First-principles data

At the DFT-HSE06 level, the (010) surface of Cs4PtO4 (C2/m) (6.6 Å film) shows a CBM depth below vacuum of 1.21 eV.
According to vdW-DF3-opt1, a Zr_Nb center in A15 Nb3Au (1 of 24 replaced) has a density of electronic states g(E) within roughly 0.4 eV on either side of the Fermi level of 1.157 states/eV per atom.
At the DFT-HSE06 level, Li2MnBr5 (Cm) shows a theoretical widest band gap in the vicinity of the Fermi level of 2.068 eV, a theoretical energy gap between occupied and unoccupied states of 1.644 eV and a largest local magnetic moment (spin contribution) of 4.009 μB.
At the DFT-HSE06 level, the (10-10) facet of La3In2Ga (#164) (thickness t = 14.1 Å) shows an electron work function of 3.07 eV.
According to WC, CaMgLaPt2 (#22) has a density of electronic states g(E) within roughly 0.4 eV on either side of the Fermi level of 0.552 states/eV per atom.
At the r2SCAN+rVV10 level, Hf8Co4Sn3Sb (#8) shows a volume of 19.2 Å3/atom.
At the EV93 level, the (110) facet of CrIr5 (#123) (thickness t = 3.8 Å) shows a density of electronic states g(E) within roughly 0.2 eV on either side of the Fermi level of 1.855 states/eV per atom.
According to optB88-vdW, a neutral Zr_i center in Zr4GaGeC2 (#187) (periodic cell with 32 atoms) has a density of electronic states g(E) within roughly 0.4 eV on either side of the Fermi level of 0.404 states/eV per atom.
At the HISS level, SnSi7C2Ge6 (Imm2) shows a density of electronic states g(E) within roughly 0.4 eV on either side of the Fermi level of 0.093 states/eV per atom.
According to DFT-HSE06, the (100) facet of Rh4Ni5 (#139) (thickness t = 15.5 Å) (remark: doubtful: the cells may be in different spin or electronic states, so their differences needn't come from the stated change) has a density of electronic states g(E) within roughly 0.2 eV on either side of the Fermi level of 0.320 states/eV per atom and a DOS spin polarization near E_F of -29.13 %.
According to DFT-r2SCAN, the (11-20) facet of LaScNi2Si2 (#164) (thickness t = 8.2 Å) has a density of electronic states g(E) within roughly 0.2 eV on either side of the Fermi level of 0.537 states/eV per atom.
At the PBEsol+DMFT level, a Cd_Mn center in Heusler Co2MnGa (1 of 8 replaced) shows a largest persistent d-electron local moment in the paramagnet of 3.331 μB and a max. instantaneous d moment of 3.537 μB.
At the DFT-PBEsol level, the (110) facet of NiAlGe (#216) (thickness t = 7.9 Å) shows an electron work function of 4.80 eV.
According to r2SCAN+SOC, a La_Ca center in CaAl4 (#139) (1 of 9 replaced) has a density of electronic states g(E) within roughly 0.4 eV on either side of the Fermi level of 0.320 states/eV per atom.
At the DFT-r2SCAN level, Li6SnSi2F18 (#143) shows an E_form of -3.24 eV per atom.
According to DFT-r2SCAN, Al4GaNP4 (#44) has a harmonic average of the effective mass of holes over crystal directions of 0.447 mₑ and an enthalpy of mixing ΔH_mix from the Imm2 end members Ga5NP4 and Al5NP4 of 24.25 meV per atom.
At the DFT-r2SCAN level, a neutral V_Zn center (4-fold site) in Ba2CuZn3Sn4 (#115) (periodic cell with 30 atoms) shows a density of electronic states g(E) within roughly 0.4 eV on either side of the Fermi level of 0.358 states/eV per atom.
At the optB88-vdW level, the (110) facet of ScZrRuIr (#216) (thickness t = 4.5 Å) (remark: doubtful) shows an electron work function of 4.19 eV.
According to HSE06+D3(BJ), a Ti_Hf center (next to 4 Se and 2 Te) in ordered Hf0.75Zr0.25Se1.25Te0.75 (#1) (1 of 6 replaced) has a theoretical energy gap between occupied and unoccupied states of 0.000 eV.
According to r2SCAN+SOC, the (100) facet of SrIr2As2 (#139) (thickness t = 8.1 Å) has an electron work function of 3.83 eV.
At the DFT-PBEsol level, In5GeSe3S (#8) shows a volume of 23.3 Å3/atom.
According to N12, La3IrO7 (#63) has a theoretical bandgap energy of 0.00 eV.
According to HSE12, SrLaGaO4 (strontium lanthanum gallate) (#107) has a theoretical bandgap energy of 5.28 eV.
At the HISS+SOC level, a (110) surface slab of MgYAuCu (approx. thickness 7 Å, Li instead of the outermost Au) shows an electron work function of 3.16 eV.
At the PET-OMat-S (machine-learned potential) level, Zr2Ni2InSb (#122) shows a single-crystal elastic constant C44 of 59.53 GPa, a maximum zone-centre phonon frequency ω_max of the modelled cell of 222.6 cm⁻¹, a Hill-averaged Poisson ratio of 0.239, a longitudinal wave velocity of the polycrystalline aggregate of 5.082 km/s, a transverse elastic wave velocity in the polycrystal of 2.977 km/s and an elastic-constant Debye temperature T_D of 366.6 K.
According to DFT (LDA), a Sb_Hg center in HHgOF (#19) (1 of 8 replaced) (remark: doubtful: it includes the strain energy of another functional's geometry) has a substitution energy E_sub of -1.49 eV.
At the DFT-PBEsol level, a (010) surface slab of Sc3RhGaAl2Sn2 (thickness ≈ 12 Å, indexed as {10-10} in the underlying hexagonal cell) shows a density of electronic states g(E) within roughly 0.2 eV on either side of the Fermi level of 0.526 states/eV per atom.
At the HSE12s level, a free-standing 2D crystal of WMo2S5Te (#8) (3-layer slab) (remark: doubtful) shows a CBM depth below vacuum of 3.66 eV.
At the DFT-r2SCAN level, the (110) surface of MgNi2H3 (Cmce) (9.9 Å film) shows an extent of the slab's atomic coordinates along the surface normal of 9.313 Å and a shortest nearest-neighbor distance of 1.574 Å.
At the DFT-HSE06 level, ordered Ba0.5Sr0.5Te (#123) shows a theoretical widest band gap in the vicinity of the Fermi level of 2.391 eV and a theoretical energy gap between occupied and unoccupied states of 2.391 eV.
According to rVV10, the (001) facet of Pt2Ni (#139) (thickness t = 22.0 Å) has a density of electronic states g(E) within roughly 0.2 eV on either side of the Fermi level of 1.335 states/eV per atom, a DOS spin polarization near E_F of -47.37 %, a largest local magnetic moment (spin contribution) of 0.932 μB and a μ_orb of the most magnetic element of 0.015 μB.
At the MACE-MPA-0 (machine-learned potential) level, the (001) facet of FeCo2Al8 (#71) (thickness t = 5.3 Å) (remark: not the ground state) shows a surface energy γ of 1.76 J/m².